Simulation summary

formula  system  theory  remark  result
slab of Si(111) whose top-layer atoms are each capped with one H  etch step (*Si)GeBr3 + H2O(g) → *SiH + GeBr3(OH)(g) (H2O breaking the last Ge-Si back bond), 1.15 nm² cell  HSE06-D3(BJ)//r2SCAN+rVV10  not checked against measurements  binding energy of the reactant to the surface (negative if bound) -0.24 eV; E(separated products) − E(separated reactants) 0.93 eV; relative energy of the adsorbed product state (separated reactants = 0) 0.43 eV; E_des of the gaseous product 0.50 eV
OH-covered SiO2 (0001) surface (α-quartz model) with 9.7 silanediol-type hydroxyls per nm², counted as OH  etch step (*O)2Si(OH)2 + HF(g) → (*O)2SiF(OH) + H2O(g) (HF replacing OH), 1.44 nm² cell  rev-vdW-DF2//r2SCAN+rVV10  not checked against measurements  initial-state adsorption energy E_ads (negative values indicate binding) -0.55 eV; E_rxn, isolated reactants to isolated products 0.02 eV; reaction energy ΔE = E(separated products) − E(separated reactants), best site found -0.07 eV; reaction energy with products still adsorbed, relative to the separated reactants -0.51 eV; E_des(product) 0.53 eV
clean Si(001)-2×1, with its top three layers of Ge  reaction PH3(g) → PH2* + H* (dissociative adsorption) at the two atoms of one dimer (bare Ge and bare Ge), 2.36 nm² cell  rev-vdW-DF2//r2SCAN+rVV10  not checked against measurements  binding energy before reaction (negative if bound) -0.83 eV; reaction energy relative to the separated reactants -1.16 eV